Q: What does scalar-relativistic r2SCAN give for a pair of neutral Tc and Re atoms in vacuum (lowest electronic state found, unrestricted calculation)?
A: The net number of unpaired spins at a separation of 0.35 Å is 2, the net number of unpaired spins at a separation of 0.45 Å is 4, the net number of unpaired spins at a separation of 0.5 Å is 4, the net number of unpaired spins at a separation of 0.6 Å is 4, the net number of unpaired spins at a separation of 0.7 Å is 4 and the net number of unpaired spins at a separation of 1 Å is 2.